Calculated properties

[r2SCAN with HSE06 band edges] cubic dysprosium sesquioxide (space group No. 206), Feᵢ (remark: a lower state may be missing): lowest stable charge = -1 e
[rev-vdW-DF2//r2SCAN+rVV10] clean adatom-covered Si(111)-(2×2) surface, reaction H2Se(g) → SeH* + H* (dissociative adsorption; SeH goes to the Si adatom and H to the Si rest atom) at an adatom and the nearest rest atom (bare Si and bare Si), in-plane supercell area 1.54 nm² (remark: not checked against measurements; its electronic state is in doubt; the surface has already gained unpaired spins): adsorption energy before reaction (negative if bound) = -0.22 eV